Crystal & Symmetry & Case & Functional & Remark & Result \\
\hline
BaCo$_{2}$S$_{3}$ & Cmcm & S-site Se (SeS) (4-fold site), 1 in every 12 substituted & BEEF-vdW & doubtful: it includes the strain energy of another functional's geometry & substitution energy E$_{sub}$ 0.6 eV \\
HfZr$_{2}$SSe$_{5}$ & P3m1 & Se-site Br (BrSe) (site 3 of 5), 1 in every 20 substituted & r2SCAN+D3(BJ) & - & substitution energy E$_{sub}$ 0.0 eV \\
CdZn$_{3}$S$_{2}$Te$_{2}$ & Pm & neutral Te-on-Cd antisite (TeCd), 32 atoms/cell & HSE & - & computed maximum bandgap in the neighbourhood of the Fermi energy 1.697 eV; computed energy gap between occupied and unoccupied states 1.697 eV \\
ordered In$_{0.625}$Ga$_{0.375}$Te & I4/mmm & neutral H at an interstitial site (H$_{i}$), 32 atoms/cell & r²SCAN & - & near-Fermi-level density of states (DOS, window half-width ≈ 0.4 eV) 0.364 states/eV per atom \\
Sc$_{2}$GaAlN$_{4}$ & C2/m & (010) slab, film thickness 6.1 Å & EV93 & - & electron affinity χ 2.0 eV \\
ordered SbSe$_{0.5}$S$_{1.5}$ & Cm & - & DSH & - & computed band gap 1.7 eV \\
PdNb$_{2}$S$_{6}$ & C2/m & - & r2SCAN+D3(BJ) & - & near-Fermi-level density of states (DOS, window half-width ≈ 0.2 eV) 0.135 states/eV per atom \\
Pt$_{2}$Cu & - & (0001) thin film, approximately 13 Å thick, with Ni on the outermost Pt sites & HSE12 & - & computed band gap 0.0 eV \\
CdI2-type silicon disulfide & - & 2D sheet, 2-layer slab & GGA-PBEsol & - & average electron effective mass 0.26 m_0 \\
ordered LiTe$_{0.5}$S$_{1.5}$ & P2$_{1}$/c & - & GGA-PBEsol & - & V/N 19 Å3/atom \\
AuInSb & F$\bar{4}$3m & - & r²SCAN & - & cell parameter a 6.719 angstrom \\
ordered In$_{0.6}$Ga$_{0.4}$N & Cm & N-site S (SN) (site 2 of 5), 1 in every 15 substituted & GGA-PBEsol & doubtful & substitution energy E$_{sub}$ 0.4 eV \\
Cs3KAg4F12 & P422 & - & LDA & - & near-Fermi-level density of states (DOS, window half-width ≈ 0.4 eV) 0.258 states/eV per atom \\
YPd5Ga & P4/mmm & neutral Ga interstitial, 28-atom cell & r²SCAN & - & maximum atomic displacement in the host lattice 0.084 angstrom \\
Y$_{2}$IrGe & - & (010) thin film, ca. 8 Å thick, in the ordered crystal's own setting, outermost Ir sites occupied by Co & LDA & - & WF 3.2 eV \\
ZrAuGa & Pnma & Ga-site Pb (PbGa), 1 in every 8 substituted & HSE & doubtful: it includes the strain energy of another functional's geometry & substitution energy E$_{sub}$ 1.6 eV \\
LaCoNiAs2 & I-4m2 & (100) surface, 4.1 Å film & GGA-PBEsol & - & surface energy per unit area 1.1 J/m² \\
Cd5ZnTe6 & P31m & (10-10) surface, 20.4 Å film & HSE & - & computed minimum direct band gap 1.960 eV \\
NbAu$_{3}$ & P4/mmm & Au-site Zn (ZnAu) (next to 8 Au and 4 Nb), 1 in every 24 substituted & HSE & - & substitution energy E$_{sub}$ -0.2 eV \\
CdSnAsSb & Cc & (010) slab, film thickness 13.4 Å & r2SCAN+D3(BJ)-ATM & - & computed minimum direct band gap 0.741 eV \\
TiTa$_{6}$W$_{5}$ & Immm & neutral Ti-on-Ta antisite (TiTa) (next to 1 Ti and 7 W), 24 atoms/cell & GGA-PBEsol & - & near-Fermi-level density of states (DOS, window half-width ≈ 0.4 eV) 0.963 states/eV per atom \\
Hf$_{2}$TiN$_{2}$ & C2/m & (001) slab, film thickness 16.9 Å & GGA-PBEsol & - & near-Fermi-level density of states (DOS, window half-width ≈ 0.2 eV) 0.537 states/eV per atom \\
Cu$_{4}$Sn$_{3}$Pb$_{5}$ & P$\bar{4}$3m & - & GGA-PBEsol & - & computed band gap 0.0 eV \\
Ti$_{2}$GaGe$_{3}$ & Amm2 & neutral Ga vacancy defect (VGa), 54-site supercell, all Δμ = 0 relative to the elemental phases & GGA-PBEsol & - & defect formation enthalpy ΔH$_{f}$ 1.4 eV \\